BEEF-vdW predicts that the (10-11) trigonal Zr10Ga6N surface (P-31m, trigonal) (slab thickness = 8.7 Å) has a work function of 3.65 eV.
r2SCAN gives a Mn atom occupying a Co lattice site (site 4 of 4) in monoclinic FeCo11 (C2, monoclinic) (1-in-33 replacement) a density of states within about 0.4 eV of the Fermi level of 0.879 states/eV per atom, a spin polarisation near the Fermi level of -69.57 %, a net spin moment of the cell of 66.41 μB and a largest spin moment on one atom of 3.346 μB.